First-principles data

beta-NaFeO2-type LiFeO₂ | r2SCAN+U | shear modulus 41 GPa | Young's modulus 106 GPa